Computed values

Compound, Symmetry, Theory, Result
BaPd3Ge, No. 74, DFT-r2SCAN, Ba 5p orbital occupancy per atom 6.0; occupied Ba 5p band centre relative to EF -13.57 eV; Pd 4d orbital occupancy per atom 9.4; occupied Pd 4d band centre relative to EF -2.93 eV; Ge 4s orbital occupancy per atom 1.4; occupied Ge 4s band centre relative to EF -9.25 eV
Au2SiS3, No. 36, r2SCAN+rVV10, "Au 5d orbital occupancy per atom 9.6; gold 5d band centre (filled states only, valence band top at zero) -3.58 eV; Si 3p orbital occupancy per atom 2.2; S 3p orbital occupancy per atom 4.6; sulfur 3p band centre (filled states only, valence band top at zero) -4.12 eV"
CuCdZnF6, No. 15, r2SCAN+U, "F 2p orbital occupancy per atom 5.8; fluorine 2p band centre (filled states only, valence band top at zero) -3.11 eV"
CrRh3Ga2, No. 164, DFT-r2SCAN, Ga 4p orbital occupancy per atom 2.1; occupied Ga 4p band centre relative to EF -4.23 eV
CuSn4, I4/mmm, DFT-r2SCAN, Cu 3d orbital occupancy per atom 9.7; occupied Cu 3d band centre relative to EF -3.70 eV; Sn 5s orbital occupancy per atom 1.6; occupied Sn 5s band centre relative to EF -7.14 eV; Sn 5p orbital occupancy per atom 2.5; occupied Sn 5p band centre relative to EF -3.37 eV
LaAg4Ga8, I4/mmm, DFT-r2SCAN, Ga 4s orbital occupancy per atom 1.2; occupied Ga 4s band centre relative to EF -6.17 eV; Ga 4p orbital occupancy per atom 2.1; occupied Ga 4p band centre relative to EF -3.82 eV
Cs3KMg2F9, No. 164, DFT-r2SCAN, Cs 5p orbital occupancy per atom 5.9; occupied Cs 5p band centre relative to EF -4.41 eV; K 3p orbital occupancy per atom 6.0; occupied K 3p band centre relative to EF -9.52 eV; F 2p orbital occupancy per atom 5.8; occupied F 2p band centre relative to EF -1.01 eV
Y4Fe2InGe4, No. 12, DFT-r2SCAN, In 5p orbital occupancy per atom 2.1; occupied In 5p band centre relative to EF -2.91 eV; Ge 4s orbital occupancy per atom 1.3; occupied Ge 4s band centre relative to EF -8.98 eV; Ge 4p orbital occupancy per atom 3.1; occupied Ge 4p band centre relative to EF -2.87 eV
CsHgRhCl6, No. 149, r2SCAN+rVV10, "Cl 3p orbital occupancy per atom 5.5; chlorine 3p band centre (filled states only, valence band top at zero) -2.34 eV"
Sc2Rh2Ga, No. 71, DFT-r2SCAN, Ga 4p orbital occupancy per atom 2.4; occupied Ga 4p band centre relative to EF -3.25 eV
BiNiSe, No. 198, DFT-r2SCAN, Bi 6s orbital occupancy per atom 1.9; occupied Bi 6s band centre relative to EF -11.09 eV; Bi 6p orbital occupancy per atom 2.9; occupied Bi 6p band centre relative to EF -3.49 eV; Ni 3d orbital occupancy per atom 8.9; occupied Ni 3d band centre relative to EF -1.95 eV
AgNO2 (silver(I) nitrite), No. 44, r2SCAN+rVV10, "Ag 4d orbital occupancy per atom 9.9; silver 4d band centre (filled states only, valence band top at zero) -2.34 eV; N 2p orbital occupancy per atom 2.6; nitrogen 2p band centre (filled states only, valence band top at zero) -7.42 eV; O 2p orbital occupancy per atom 4.4; oxygen 2p band centre (filled states only, valence band top at zero) -4.97 eV"
Ru6ZnAl5, No. 71, DFT-r2SCAN, Ru 4d orbital occupancy per atom 7.6; occupied Ru 4d band centre relative to EF -2.10 eV; Zn 3d orbital occupancy per atom 9.9; occupied Zn 3d band centre relative to EF -7.02 eV; Al 3p orbital occupancy per atom 2.0; occupied Al 3p band centre relative to EF -3.67 eV
Ti4CuInN2, No. 187, DFT-r2SCAN, Ti 3d orbital occupancy per atom 2.7; occupied Ti 3d band centre relative to EF -2.39 eV; Cu 3d orbital occupancy per atom 9.7; occupied Cu 3d band centre relative to EF -2.97 eV; In 5s orbital occupancy per atom 1.1; occupied In 5s band centre relative to EF -5.95 eV
NiRhTeO6, P42nm, r2SCAN+U, "Ni 3d orbital occupancy per atom 8.1; nickel 3d band centre (filled states only, valence band top at zero) -3.04 eV; Rh 4d orbital occupancy per atom 6.9; rhodium 4d band centre (filled states only, valence band top at zero) -3.38 eV; Te 5s orbital occupancy per atom 0.8; tellurium 5s band centre (filled states only, valence band top at zero) -10.78 eV"
ScMnCu4, F-43m, DFT-r2SCAN, Sc 3d orbital occupancy per atom 2.0; occupied Sc 3d band centre relative to EF -2.25 eV; Mn 3d orbital occupancy per atom 5.4; occupied Mn 3d band centre relative to EF -3.62 eV; Cu 3d orbital occupancy per atom 9.7; occupied Cu 3d band centre relative to EF -3.28 eV
CrCmO3, Pnma, r2SCAN+U, "Cr 3d orbital occupancy per atom 4.1; chromium 3d band centre (filled states only, valence band top at zero) -2.37 eV; per-atom curium 6d orbital population (occupied states) 1.2; centre of the filled Cm 6d band with respect to the valence band maximum -3.79 eV; per-atom curium 5f orbital population (occupied states) 7.1; centre of the filled Cm 5f band with respect to the valence band maximum -1.26 eV"
Mg2OsH4, No. 63, DFT-r2SCAN, "Os 5d orbital occupancy per atom 7.7; osmium 5d band centre (filled states only, valence band top at zero) -2.26 eV; H 1s orbital occupancy per atom 1.3; hydrogen 1s band centre (filled states only, valence band top at zero) -5.28 eV"
C4H9B5La2O15, No. 9, r2SCAN+rVV10, "La 5d orbital occupancy per atom 1.0; lanthanum 5d band centre (filled states only, valence band top at zero) -2.95 eV; La 4f orbital occupancy per atom 0.2; lanthanum 4f band centre (filled states only, valence band top at zero) -1.95 eV; H 1s orbital occupancy per atom 0.5; hydrogen 1s band centre (filled states only, valence band top at zero) -4.47 eV"
Li2HgGeF8, No. 12, DFT-r2SCAN, "F 2p orbital occupancy per atom 5.7; fluorine 2p band centre (filled states only, valence band top at zero) -2.81 eV"
La3PdSi3, C2/m, DFT-r2SCAN, La 5d orbital occupancy per atom 2.1; occupied La 5d band centre relative to EF -2.15 eV; La 4f orbital occupancy per atom 0.2; occupied La 4f band centre relative to EF -1.72 eV; Pd 4d orbital occupancy per atom 9.2; occupied Pd 4d band centre relative to EF -3.47 eV
BaNiSn2, No. 65, DFT-r2SCAN, Ba 5p orbital occupancy per atom 6.0; occupied Ba 5p band centre relative to EF -13.43 eV; Ni 3d orbital occupancy per atom 9.0; occupied Ni 3d band centre relative to EF -1.76 eV; Sn 5s orbital occupancy per atom 1.6; occupied Sn 5s band centre relative to EF -7.36 eV
C4H20N18O2, No. 2, r2SCAN+rVV10, "C 2p orbital occupancy per atom 2.1; carbon 2p band centre (filled states only, valence band top at zero) -6.08 eV; H 1s orbital occupancy per atom 0.5; hydrogen 1s band centre (filled states only, valence band top at zero) -7.01 eV; O 2p orbital occupancy per atom 5.0; oxygen 2p band centre (filled states only, valence band top at zero) -3.26 eV"
Ru2PdGa3, No. 65, DFT-r2SCAN, Ru 4d orbital occupancy per atom 7.5; occupied Ru 4d band centre relative to EF -2.25 eV; Pd 4d orbital occupancy per atom 9.3; occupied Pd 4d band centre relative to EF -3.70 eV; Ga 4s orbital occupancy per atom 1.0; occupied Ga 4s band centre relative to EF -7.70 eV
CeBiO2Cl2, No. 99, r2SCAN+U, "Ce 5d orbital occupancy per atom 1.2; cerium 5d band centre (filled states only, valence band top at zero) -4.64 eV; Ce 4f orbital occupancy per atom 1.2; cerium 4f band centre (filled states only, valence band top at zero) -0.36 eV; Bi 6s orbital occupancy per atom 1.8; bismuth 6s band centre (filled states only, valence band top at zero) -10.14 eV"
DyFe6Ge6, Cmcm, DFT-r2SCAN, Dy 5d orbital occupancy per atom 2.6; occupied Dy 5d band centre relative to EF -3.54 eV; Fe 3d orbital occupancy per atom 6.8; occupied Fe 3d band centre relative to EF -2.93 eV; Ge 4s orbital occupancy per atom 1.4; occupied Ge 4s band centre relative to EF -9.36 eV
LaNi2Rh3, No. 191, DFT-r2SCAN, La 5d orbital occupancy per atom 2.2; occupied La 5d band centre relative to EF -2.57 eV; La 4f orbital occupancy per atom 0.2; occupied La 4f band centre relative to EF -1.69 eV; Ni 3d orbital occupancy per atom 8.8; occupied Ni 3d band centre relative to EF -1.68 eV
Cu(HSeO3)2 (copper hydrogen selenite), No. 14, r2SCAN+U, "Cu 3d orbital occupancy per atom 9.2; copper 3d band centre (filled states only, valence band top at zero) -2.95 eV; H 1s orbital occupancy per atom 0.4; hydrogen 1s band centre (filled states only, valence band top at zero) -6.77 eV; Se 4p orbital occupancy per atom 2.1; selenium 4p band centre (filled states only, valence band top at zero) -4.77 eV"
LaYRhPd, No. 38, DFT-r2SCAN, Rh 4d orbital occupancy per atom 8.4; occupied Rh 4d band centre relative to EF -2.25 eV; Pd 4d orbital occupancy per atom 9.2; occupied Pd 4d band centre relative to EF -3.49 eV
NdAuPb, No. 194, DFT-r2SCAN, Nd 5d orbital occupancy per atom 2.1; occupied Nd 5d band centre relative to EF -2.33 eV; Au 5d orbital occupancy per atom 9.6; occupied Au 5d band centre relative to EF -4.87 eV; Pb 6s orbital occupancy per atom 1.5; occupied Pb 6s band centre relative to EF -9.18 eV
C13H14BrNO4, No. 5, r2SCAN+rVV10, "N 2p orbital occupancy per atom 1.9; nitrogen 2p band centre (filled states only, valence band top at zero) -8.04 eV; Br 4p orbital occupancy per atom 5.0; bromine 4p band centre (filled states only, valence band top at zero) -1.87 eV"
ZnGa4Al4, No. 139, DFT-r2SCAN, Zn 3d orbital occupancy per atom 9.9; occupied Zn 3d band centre relative to EF -7.92 eV; Ga 4s orbital occupancy per atom 1.2; occupied Ga 4s band centre relative to EF -5.71 eV; Ga 4p orbital occupancy per atom 2.1; occupied Ga 4p band centre relative to EF -4.51 eV